Simulation summary

compound & case & theory & remark & stable charge state q for EF anywhere in the Si0.75Ge0.25 band gap [e] \\
\hline
Si dangling bond (backed by two Ge and one Si) with added O near the interface of HfO2/SiO2 on Si0.75Ge0.25(001) strained to Si & d = 0.6 Å from interface 4 into Si0.75Ge0.25, lower Si0.75Ge0.25(001)/SiO2 interface & HSE06 hybrid DFT & one site in one model; shallow levels aren't counted; a lower structure may be missing; the passivant also bonds to other atoms & -1 \\
Si dangling bond (backed by three O) with added OH near the interface of SiO2 on Si0.75Ge0.25(110) strained to Si & d_int = 4.3 Å (in a-SiO2, from interface #2) & HISS & one site in one model; shallow levels aren't counted; a lower structure may be missing & 0.00 \\